{"formula": "(010) orthorhombic Sr₂PtZn surface", "sg": "#38", "case": "slab thickness = 6.7 Å", "xc": "PET-MAD-S 1.6 (machine-learned potential)", "surface energy [J/m2]": 0.8}
{"formula": "tetragonal MnSn₄Te₅", "sg": "#79", "case": "Cuᵢ⁰, relative to the pure elements, supercell of 30 atoms", "xc": "PBEsol", "remark": "not the ground state", "formation energy [eV]": 1.1}